{"formula": "KAgSO4", "sg": "#159", "xc": "r²SCAN", "Bader volume averaged over K sites [Å3]": 20.6, "Bader volume averaged over Ag sites [Å3]": 22.3, "Bader volume averaged over S sites [Å3]": 3.6, "Bader volume averaged over O sites [Å3]": 16.2}